Calculated properties

PdPtSTe (R3m) by PET-OMat-S (machine-learned potential) (remark: doubtful: it includes the strain energy of another functional's geometry) -> formation energy per atom -0.12 eV/atom